Calculated properties

Sr2CaO3 in C2/m
functional: r2SCAN+rVV10
shear modulus: 66 GPa
elastic modulus: 164 GPa

xenotime YPO₄
functional: DFT-r2SCAN
shear modulus: 65 GPa
elastic modulus: 171 GPa

Sc₇In₂B₁₀Bi in #156
functional: DFT-r2SCAN
shear modulus: 85 GPa
elastic modulus: 203 GPa

MgHf2TiN4 in P-3m1
functional: DFT-r2SCAN
shear modulus: 189 GPa
elastic modulus: 454 GPa

La₃In₅O₁₂ in #230
functional: DFT-r2SCAN
shear modulus: 53 GPa
elastic modulus: 141 GPa

Pd₉B in #162
functional: DFT-r2SCAN
shear modulus: 43 GPa
elastic modulus: 119 GPa

NbNi₂Pd in #11
functional: DFT-r2SCAN
shear modulus: 90 GPa
elastic modulus: 239 GPa

VCoB3 in Cmcm
functional: DFT-r2SCAN
shear modulus: 224 GPa
elastic modulus: 540 GPa

Mo3Sb2O12 in Pbcn
functional: DFT-r2SCAN
shear modulus: 9 GPa
elastic modulus: 24 GPa

Bi₂MgO₆ in #162
functional: r2SCAN+rVV10
shear modulus: 54 GPa
elastic modulus: 139 GPa

Hf₄Zr₇TaN₁₂ in #12
functional: DFT-r2SCAN
shear modulus: 161 GPa
elastic modulus: 405 GPa

TaNiTe₂ in #53
functional: DFT-r2SCAN
shear modulus: 16 GPa
elastic modulus: 41 GPa

Ba₂MgIr₂ in #12
functional: r2SCAN+rVV10
shear modulus: 18 GPa
elastic modulus: 47 GPa

NaBa₄SiS₄ in #82
functional: DFT-r2SCAN
shear modulus: 20 GPa
elastic modulus: 50 GPa

alpha-SrGeO₃
functional: DFT-r2SCAN
shear modulus: 38 GPa
elastic modulus: 97 GPa

Pt3Rh6Se16 in P-1
functional: r2SCAN+rVV10
shear modulus: 36 GPa
elastic modulus: 92 GPa

Mg₂InSbO₆ in #146
functional: DFT-r2SCAN
shear modulus: 88 GPa
elastic modulus: 224 GPa

NdHgAsO in #129
functional: DFT-r2SCAN
shear modulus: 27 GPa
elastic modulus: 73 GPa

Sc₆Ni₁₅Si₇ in #166
functional: DFT-r2SCAN
shear modulus: 75 GPa
elastic modulus: 196 GPa

Hf6Ni16Ge7 in Fm-3m
functional: DFT-r2SCAN
shear modulus: 96 GPa
elastic modulus: 248 GPa

Ba₂RhTaO₆ in #225
functional: DFT-r2SCAN
shear modulus: 103 GPa
elastic modulus: 259 GPa

Mn₂₀Co₅₉ in #82
functional: DFT-r2SCAN
shear modulus: 97 GPa
elastic modulus: 247 GPa

Ni₄B₂P in #62
functional: DFT (LDA)
shear modulus: 64 GPa
elastic modulus: 176 GPa

AcRh₂Si₂ in #139
functional: DFT-r2SCAN
shear modulus: 68 GPa
elastic modulus: 170 GPa